A slab model of the (0001) surface of nickel (Ni) (approximately 8 Å thick) was studied in PBE, where its total magnetic moment per atom equals 0.66 Bohr magnetons per atom.
Cu$_{2}$HfIn$_{2}$O$_{8}$Sn (Imm2) was studied in r2SCAN, where its total magnetic moment per atom equals 0.02 Bohr magnetons per atom.
a FeMnNi$_{2}$(1 0 0) slab (I$\bar{4}$m2) (thickness t = 5.3 Å) was studied in PBE, where its total magnetic moment per atom equals 1.97 Bohr magnetons per atom.
Within PBE, C$_{2}$MoN$_{2}$Ti$_{2}$W (Pm) is found to have a total magnetic moment per atom of 0.20 Bohr magnetons per atom.
Within PBE, a Co$_{2}$Ru(0001) slab (P$\bar{3}$m1) (thickness t = 18.7 Å) is found to have a total magnetic moment per atom of 1.04 Bohr magnetons per atom.
Within LDA, a monoclinic tricobalt tetraselenide(0 0 1) slab (thickness t = 15.8 Å) is found to have a total magnetic moment per atom of 0.04 Bohr magnetons per atom.
a L12-ordered Fe$_{3}$Pt(1 1 1) slab (thickness t = 8.6 Å) was studied in PW91, where its total magnetic moment per atom equals 2.18 Bohr magnetons per atom.
Within r2SCAN, a L10 NiPt(1 1 0) slab (thickness t = 9.5 Å) is found to have a total magnetic moment per atom of 0.64 Bohr magnetons per atom.